When hexagonal BeGdSi (P63/mmc, #194) is calculated with r2SCAN meta-GGA, the shear modulus is 80.8 GPa and the Young's modulus is 189 GPa. We ran r²SCAN+U on rhombohedral Cr3AlO6 (R3, #146) and found that its shear modulus is 132 GPa and its Young's modulus is 334 GPa. When tetragonal Cu2BiKO4 (P4/mmm, #123) is calculated with r²SCAN+rVV10, the shear modulus is 57.9 GPa and the Young's modulus is 145 GPa. When trigonal YSrNaI6 (P-31c, #163) is calculated with DFT (PBE), the shear modulus is 4.6 GPa and the Young's modulus is 12 GPa. We ran r2SCAN meta-GGA on hexagonal Ga2Rh3La (P6/mmm, #191) and found that its shear modulus is 76 GPa and its Young's modulus is 196 GPa. When brannerite-type magnesium metavanadate is calculated with r2SCAN meta-GGA, the shear modulus is 39.4 GPa and the Young's modulus is 97 GPa. When scheelite-type yttrium orthovanadate is calculated with r2SCAN meta-GGA, the shear modulus is 64 GPa and the Young's modulus is 169 GPa. Experiment gives YVO4 (I41/amd) a Young's modulus of 133 GPa. When cubic Cu3Ni (Pm-3m, #221) is calculated with r2SCAN meta-GGA, the shear modulus is 58 GPa and the Young's modulus is 158 GPa.